DFT results

- atomic H adsorbed on Al-terminated γ-TiAl(110) precovered with 6.6 H per nm², in-plane cell area 1.37 nm²: optB88-vdW//rev-vdW-DF2 (remark: the same calculation in rev-vdW-DF2 missed its lab check on clean surfaces; the layer has a lower arrangement that the search missed) E_form (ref. H2(g)) -0.30 eV, ΔE_ads relative to the clean surface (positive = weaker adsorption) 0.24 eV